Calculated properties

Within PBE, the (110) face of CsCl-type CoFe (10.0 Å slab) is found to have a mean distance to the nearest neighbour of 2.424 Å, a distance between the film's outermost nuclei of 8.072 Å and a shortest distance between two atoms of 2.364 Å.
Within rev-vdW-DF2, a sheet of MoO2Br2 (Cc) (1 layer) is found to have a mean distance to the nearest neighbour of 2.038 Å, a height between the outermost atoms of 4.865 Å, a lattice constant a of 3.908 Å and a lattice constant b of 7.645 Å.
Within PBEsol, the (010) face of LiTaO3 (Cmcm) (3.8 Å slab) is found to have a mean distance to the nearest neighbour of 1.888 Å, a distance between the film's outermost nuclei of 2.303 Å and a shortest distance between two atoms of 1.819 Å.
Within LDA, a (110) film of CsCl (thickness ≈ 8 Å, Rb substituted for the outermost Cs) is found to have a mean distance to the nearest neighbour of 3.332 Å, a height between the outermost atoms of 5.473 Å and a distance from a replaced site to the nearest atom of the rest of the film of 3.285 Å.
Within r2SCAN, the (010) surface of CaC2-II (C2/c) (4.1 Å film) is found to have a mean distance to the nearest neighbour of 1.651 Å, a distance between the film's outermost nuclei of 2.983 Å and a shortest distance between two atoms of 1.251 Å.
The (11-20) surface of ScInN2 (R-3m) (6.5 Å film) was studied in PBE, where its mean distance to the nearest neighbour equals 2.132 Å, its distance between the film's outermost nuclei equals 4.852 Å and its shortest distance between two atoms equals 2.065 Å.
A (11-20) film of CoAg (about 8 Å thick, with Pd for the outermost Ag) was studied in PBEsol, where its mean distance to the nearest neighbour equals 2.441 Å, its height between the outermost atoms equals 6.813 Å and its distance from a replaced site to the nearest atom of the rest of the film equals 2.576 Å.
The (11-20) face of AgGaSbCl (R3m) (4.4 Å slab) was studied in PBE, where its mean distance to the nearest neighbour equals 2.464 Å, its distance between the film's outermost nuclei equals 3.026 Å and its shortest distance between two atoms equals 2.375 Å.
The (110) face of Heusler LiPd2Ga (8.4 Å slab) was studied in PBEsol, where its mean distance to the nearest neighbour equals 2.533 Å, its distance between the film's outermost nuclei equals 7.249 Å and its shortest distance between two atoms equals 2.469 Å.
Within PBE, the (10-10) face of Na2LiF3 (P-3m1) (8.2 Å slab) is found to have a mean distance to the nearest neighbour of 2.039 Å, a distance between the film's outermost nuclei of 7.397 Å and a shortest distance between two atoms of 1.820 Å.
Within PBEsol, the (001) surface of C54 TiSi2 (Fddd) (4.2 Å film) is found to have a mean distance to the nearest neighbour of 2.470 Å, a distance between the film's outermost nuclei of 2.206 Å and a shortest distance between two atoms of 2.441 Å.
Within PBEsol, the (100) surface of SiHfO4 (P4/nbm) (10.1 Å film) is found to have a mean distance to the nearest neighbour of 1.745 Å, a distance between the film's outermost nuclei of 9.326 Å and a shortest distance between two atoms of 1.664 Å.
Within rev-vdW-DF2, a sheet of α-GeS (layer number N = 1) is found to have a mean distance to the nearest neighbour of 2.413 Å, a height between the outermost atoms of 2.587 Å and a lattice constant a of 3.632 Å.
Within r2SCAN, the (11-20) face of hexagonal CdTe (13.8 Å slab) is found to have a mean distance to the nearest neighbour of 2.801 Å, a distance between the film's outermost nuclei of 11.99 Å and a shortest distance between two atoms of 2.765 Å.
Within PBEsol, the (001) face of Hf2NbN3 (Immm) (14.2 Å slab) is found to have a mean distance to the nearest neighbour of 2.187 Å, a distance between the film's outermost nuclei of 12.58 Å and a shortest distance between two atoms of 2.135 Å.
The (100) surface of In2AlP3 (I-4m2) (4.1 Å film) was studied in PBEsol, where its mean distance to the nearest neighbour equals 2.400 Å, its distance between the film's outermost nuclei equals 2.590 Å and its shortest distance between two atoms equals 2.296 Å.